Simulation summary

Q: What does PET-MAD-S 1.6 (machine-learned potential) give for Mo2NbZrSiGe in Pm, No. 6 ((1+1) SL)?
A: The compression modulus is 166 GPa.

Q: What does GGA-PBEsol give for SnIn2AgSr in I4mm, No. 107?
A: The volume per atom is 26.2 Å^3/atom.

Q: What does PET-OMAD-S+D3(BJ) (machine-learned potential) give for In2SeSH2 in Pm, No. 6 ((2+2) SL) (remark: doubtful: it relaxed to a cell whose proportions differ from the given one's by over 8%)?
A: The volume per atom is 20.9 Å^3/atom.

Task: estimate the DFT-LDA result for InTe in P6_3/mmc, No. 194.
Answer: electronic DOS in a window of about ±0.4 eV centered on the Fermi energy 0.331 states/eV per atom

Task: estimate the GGA-PBEsol result for Al3ZrHf in C2, No. 5 ((4+4) SL).
Answer: electronic DOS in a window of about ±0.4 eV centered on the Fermi energy 0.545 states/eV per atom

Q: What does GGA-PBEsol give for cubic TiS2 in Fd-3m, No. 227?
A: The power reflection coefficient at 589 nm is 40.22 %, the n(589 nm) is 2.253, the extinction coefficient at 589 nm is 2.120, the n(193 nm) is 1.089 and the extinction coefficient at 193 nm is 1.903.
Experiment gives TiS2 (P-3m1) a refractive index of 3.7.

Q: What does DFT-LDA give for CuCoF4 in Cmmm, No. 65 ((1+1) SL) (remark: doubtful: the run may have ended in a false, metastable or unconverged electronic or spin state)?
A: The electronic DOS in a window of about ±0.4 eV centered on the Fermi energy is 1.000 states/eV per atom, the near-EF spin polarization is -45.17 % and the maximum local spin moment is 2.664 μ_B.

Q: What does GGA-PBEsol give for AlGaTeSSe in Cc (1 + 1 superlattice)?
A: The calculated bandgap energy is 1.66 eV.

Q: What does rVV10 give for VTe2 in P-3m1?
A: The formation energy per atom is -0.23 eV/atom.

Task: estimate the SevenNet-l3i5 (machine-learned potential) result for SrAuSi in P-6m2.
Answer: volume per atom 25.2 Å^3/atom

Task: estimate the OFR2 result for ScLuNAs in P2/m, No. 10 ((1+1) SL) (remark: doubtful: it includes the strain energy of another functional's geometry).
Answer: formation energy per atom -1.59 eV/atom

Q: What does r2SCAN meta-GGA give for SnNiCo in Cmcm, No. 63 (remark: doubtful: it includes the strain energy of another functional's geometry)?
A: The formation energy per atom is 0.02 eV/atom.